Formula	Symmetry	System	Functional	Result
CsVCl3	P63/mmc	+1% biaxial strain in the (0001) plane	PBEsol+DMFT	largest lasting moment of a d shell in the paramagnet 2.914 μB; largest instantaneous moment of a d shell 3.005 μB
Mn₂FeGe₃	Cmmm, orthorhombic	-	DFT-PBEsol	shear modulus (Hill average) 92.45 GPa; Young's modulus (Hill average) 231.7 GPa; Poisson's ratio (Hill average) 0.253; longitudinal speed of sound in a polycrystal 6.128 km/s; transverse speed of sound in a polycrystal 3.524 km/s; elastic Debye temperature 480.5 K
Sc₂CoGa	P4/mmm, tetragonal	-	DFT (r2SCAN)	Poisson's ratio (Hill average) 0.255; longitudinal speed of sound in a polycrystal 5.555 km/s; transverse speed of sound in a polycrystal 3.188 km/s; elastic Debye temperature 407.9 K
NbV4Ir	F-43m	on the lattice of NbV4Co	hybrid DFT (HSE06)	density of states within about 0.2 eV of the Fermi level 0.839 states/eV per atom